Calculated properties

r²SCAN+rVV10 run on a shorted capacitor of polar (Pca21) Hf0.5Zr0.5O2 (001) between W(110) electrodes, 8 cation planes thick, ordered alloy, bcc W strained to fit the film, abrupt single-domain model, polarization counted from cubic fluorite, with Pt in place of the metal of the electrode's first plane at its top interface, polarized toward the top interface, at the interface that the polarization points toward (remark: not checked against measurements; an electrode reconstructed; the film reconstructed here) finished: density of atomic contacts across the interface between film-side Zr and electrode-side Pt = 11.4 per nm², smallest interatomic separation between film-side Zr and electrode-side Pt = 2.77 Å, average length of interfacial contacts between Zr atoms of the film and Pt atoms of the electrode = 3.09 Å